Simulation summary

We ran r2SCAN with semicore states on a Ga atom (bonded to 4 O at 1.78 to 1.88 Å) in low-density amorphous InGaZnO4 (5.53 g/cm³) (sample 3, generated by quenching, no defect introduced) (remark: such values missed their lab check; a learned potential made the glass; the sign means little, as η is near 1) and found that its ⁷¹Ga quadrupolar coupling constant C_Q is 25.2 MHz.